DFT results

crystal & space group & functional & net magnetization [Bohr magnetons per atom] \\
\hline
Ti$_2$VO$_4$ & Cmmm & r2SCAN+U & 0.00 \\